Calculated properties

MoFeF6 (space group R-3), constrained to the CuMoF6 lattice / AM05+U / net spin moment 0.9 Bohr magnetons per atom
AgP2VS6 (space group P2/c) / DFT-LDA / net spin moment 0.1 Bohr magnetons per atom
CrSn2O6 (space group P42/mnm) / v2-sregTM / net spin moment 0.2 Bohr magnetons per atom
A-type Ce2O3, -3% isotropic strain within the (11-20) plane / HSE06 hybrid DFT / net spin moment 0.4 Bohr magnetons per atom
Cr2MnSiSe6 (space group R3) / DFT (PBEsol) / net spin moment 0.9 Bohr magnetons per atom
Cu3Ni3Mn (space group I4mm) / DFT (PBEsol) / net spin moment 0.6 Bohr magnetons per atom
FeSbO4 (space group I4_1md), +2.4% isotropic strain within the (001) plane / optB88-vdW / net spin moment 0.0 Bohr magnetons per atom
PuIn2 (space group Cmmm) / MS1 (remark: not the ground state) / net spin moment 0.0 Bohr magnetons per atom
CsCl-type CoSi (space group Pm-3m), +1.6% uniaxial deformation along [001] / WC / net spin moment 0.2 Bohr magnetons per atom
OsMoKO6 (space group P312), constrained to the KCrOsO6 lattice / HSE06 hybrid DFT / net spin moment 0.3 Bohr magnetons per atom
Ga2Al2Co2Mn (space group F222) / TASK / net spin moment 0.5 Bohr magnetons per atom
CuCoBa2N2 (space group Pmmm) / TASK / net spin moment 0.0 Bohr magnetons per atom
Ni2Lu Laves phase, constrained to the PuNi2 lattice / AM05 / net spin moment 0.0 Bohr magnetons per atom
VSnF5 (space group Immm), opposite spins on successive (110) layers / DFT (PBEsol) / net spin moment 0.0 Bohr magnetons per atom
CrLaCl2F4 (space group I4/mmm), +1% isotropic strain within the (001) plane / HSE12s / net spin moment 0.4 Bohr magnetons per atom
Pt3Pd3Cr2 (space group Fmmm), opposite spins on successive (010) layers / r2SCAN meta-GGA / net spin moment 0.0 Bohr magnetons per atom